TaPd12 in Im-3 was studied in EAM (force field) (remark: without LO-TO splitting), where its highest Γ-point phonon frequency equals 203 cm^-1.

CdMgZn3O5 in P1, no. 1 (uniaxial strain ε = +2.4% along [010]) was studied in PET-OMAD-S (machine-learned potential), where its volume per atom equals 12.6 Å^3/atom.